Calculated properties

[r2SCAN] F1 Ga8 N3 Ti12 (space group R32, No. 155), NSP calculation: calculated density = 6.14 g/cm^3, cohesive energy Ec = 4.95 eV atom⁻¹, total DOS at the Fermi energy = 0.492 per eV per atom
[r2SCAN+rVV10] arsenolite (As4O6) (space group Fd-3m): calculated density = 4.03 g/cm^3, energy relative to competing phases = 8 meV atom⁻¹, cohesive energy Ec = 4.23 eV atom⁻¹; vs observed: density = 3.87 g/cm³ (arsenolite, 298 K, X-ray density), cohesive energy = 4.1007 eV per atom (arsenolite, 0 K)
[r2SCAN] AgSbSe (space group Pnma): calculated density = 5.79 g/cm^3, energy relative to competing phases = 28 meV atom⁻¹, cohesive energy Ec = 2.78 eV atom⁻¹
[r2SCAN] Co2 Dy5 Ru1 (space group I4/mcm, No. 140): calculated density = 9.64 g/cm^3, energy relative to competing phases = 51 meV atom⁻¹, total DOS at the Fermi energy = 0.65 per eV per atom